First-principles data

[DFT (r2SCAN)] TiW₄(111) [C2/m]: work function = 4.81 eV
[DFT (r2SCAN)] Re₃Ni₄(105) [I4/mmm], no spin: work function = 5.04 eV
[DFT (r2SCAN)] HfTiZnN [Cmcm], (001) surface: work function = 3.76 eV
[r2SCAN+rVV10] Nb₂Ru₆B(111) [Fm3̄m]: work function = 5.10 eV
[DFT (r2SCAN)] CaMg₄Ir(201) [Pmma]: work function = 3.29 eV
[DFT (r2SCAN)] SrCdBi₂(114) [I4/mmm]: work function = 3.63 eV
[DFT (r2SCAN)] cobalt digermanide (CoGe₂) [Fm3̄m], (111) surface, no spin: work function = 4.89 eV
[DFT (r2SCAN)] Fe₄RhGe(103) [P4/mmm]: work function = 4.57 eV
[DFT (r2SCAN)] Hf2N [P42/mnm], (211) surface: work function = 3.37 eV
[DFT (r2SCAN)] ScTi₂N₃(011̄2) [P3̄m1]: work function = 2.48 eV
[DFT (r2SCAN)] Ti₃GaC₂(101̄0) [P6₃/mmc]: work function = 3.86 eV
[DFT (r2SCAN)] PuPd₈(211) [I4/mmm]: work function = 4.35 eV